Calculated properties

At the r²SCAN+rVV10 level, cubic SrS(100) covered by rhombohedral KPrS2(10-14) shows a separation work of 1.05 J/m², a shortest film–substrate distance of 2.93 angstrom and an interface dipole (ID) of 0.198 eV.
At the r²SCAN+rVV10 level, Fm-3m ScS(100) on P-4m2 AlGaAs2(001) [zincblende (100)] (remark: this method failed a lab check: work of separation) shows a separation work of 0.917 J/m².
At the r²SCAN+rVV10 level, tetragonal AgTaF6(001) covered by cubic Sc2O3(100) shows a separation work of 1.75 J/m², a shortest film–substrate distance of 1.87 angstrom and an interface dipole (ID) of -1.17 eV.
At the r²SCAN+rVV10 level, cubic NbRuSb(110) covered by rhombohedral Bi(01-12) (remark: this method failed a lab check: work of separation) shows a separation work of 1.55 J/m².